Computed values

compound & space group & theory & ε$_{∞}$ (HSE06) & measured \\
\hline
Sr4BiAsO & I4mm & HSE06, on the structure from r2SCAN & 7.25 & - \\
α-V2O5 & Pmmn & HSE06, on the structure from r2SCAN+U & 4.51 & electronic permittivity = 4 \\
Cs2ZrSe3 & Cmcm & HSE06, on the structure from r2SCAN & 4.33 & - \\
gadolinium nickel oxide Gd$_{2}$Ni$_{2}$O$_{5}$ & C2/c, monoclinic & HSE06, on the structure from r2SCAN & 4.84 & - \\
ReO3-type aluminium fluoride & - & HSE06, on the structure from r2SCAN & 1.83 & - \\
cadmium tin niobium oxide CdSn$_{3}$Nb$_{2}$O$_{9}$ & Cm, monoclinic & HSE06, on the structure from r2SCAN & 4.91 & - \\
potassium neodymium oxide KNdO$_{2}$ & R-3m, rhombohedral & HSE06, on the structure from r2SCANh & 3.33 & - \\
zirconium trisulfide & P2$_{1}$/m, monoclinic & HSE06, on the structure from r2SCAN+rVV10 & 6.53 & - \\
ZnAlSbTe & R3m, rhombohedral & HSE06, on the structure from r2SCANh & 8.66 & - \\
rubidium protactinium fluoride Rb$_{2}$PaF$_{7}$ & C2/c, monoclinic & HSE06, on the structure from r2SCAN & 2.30 & - \\
MgZn2Se3 & Cc & HSE06, on the structure from r2SCANh & 5.37 & - \\
Cd$_{2}$TeSe & P-4m2, tetragonal & HSE06, on the structure from r2SCAN+rVV10 & 6.63 & - \\
calcite-type GaBO3 & R-3c & HSE06, on the structure from r2SCANh & 3.35 & - \\
Bi$_{2}$GeO$_{5}$ & Cmc2$_{1}$, orthorhombic & HSE06, on the structure from r2SCAN & 4.62 & - \\
rosiaite-type calcium metaantimonate & - & HSE06, on the structure from r2SCAN & 3.26 & - \\
neodymium gallate & P6$_{3}$cm, hexagonal & HSE06, on the structure from r2SCAN & 3.84 & NdGaO3 (phase not stated): electronic permittivity = 4.08 (single crystal, 298 K, substrate crystal, infrared reflectivity dispersion analysis) \\
Ba5Y8Mn4O21 & I4/m & HSE06, on the structure from r2SCAN+U & 4.04 & - \\
barium aluminum tin fluoride Ba$_{2}$AlSn$_{2}$F$_{11}$ & P3$_{2}$, trigonal & HSE06, on the structure from r2SCAN & 2.55 & - \\
α-tin tungstate & - & HSE06, on the structure from r2SCANh & 5.81 & - \\
yttrium iron chromium oxide Y$_{2}$FeCrO$_{6}$ & P2$_{1}$/c, monoclinic & HSE06, on the structure from r2SCAN+U & 4.81 & - \\
CsSbTeO$_{6}$ & Imma, orthorhombic & HSE06, on the structure from r2SCANh & 3.42 & - \\
BiCuP$_{2}$Se$_{6}$ & R-3, rhombohedral & HSE06, on the structure from r2SCAN+rVV10 & 8.55 & - \\